Calculated properties

Within HSE06+D3, In2AlTeSe2 (Cm) (-1% biaxial strain in the (001) plane) is found to have a longest distance from In to its first shell of neighbours of 2.799 Å and a strain normal to the (001) plane of 0.642 %.

Within r2SCAN, hexagonal indium bismuthide (P-6m2) (+2% uniaxial strain parallel to [0001]) (remark: doubtful) is found to have a longest distance from In to its first shell of neighbours of 3.607 Å.

Within HSE06, orthorhombic indium monosulfide (Pnnm) (+1.5% uniaxial strain parallel to [100]) is found to have a longest distance from In to its first shell of neighbours of 2.805 Å and a mean transverse strain of -0.156 %.

orthorhombic In4NAs3 (Pmm2) was studied in r2SCAN, where its longest distance from In to its first shell of neighbours equals 2.608 Å.